First-principles data

HfNbGe2 [Imm2, no. 44] | HSE06 | lowest q = 0 optical phonon frequency ν_opt (minus sign if imaginary) 64.00 cm⁻¹